B2GP-PLYP-D3(BJ)//ωB97X-D3(BJ) predicts that the gas-phase dissociative electron attachment e⁻ + Hf(NMe2)3(NSi2H6) → Hf(NMe2)3⁻ + NSi2H6 (remark: not checked against measurements) has an E_th (thermochemical, 0 K) of 5.14 eV.
ωB97M-V//r²SCAN+rVV10 predicts that the reaction Ga* + 3 F* + 2 HBr(g) → GaFBr2(g) + 2 HF(g) at the added Ga atom (originally bonded to 6 F) on GaF₃(01-12) surface with one added formula unit of GaF₃ (A = 2.01 nm² per surface cell) (remark: r2SCAN+rVV10 missed its lab check on which materials etch) has an overall reaction energy, normalised to the number of atoms removed of 1.70 eV.